rhombohedral Ca2Cd2P2Te (R-3m); r²SCAN+rVV10; net magnetization 0.00 μB per atom
hexagonal Tl2Mo6Te3S3 (P-6); r²SCAN; net magnetization 0.00 μB per atom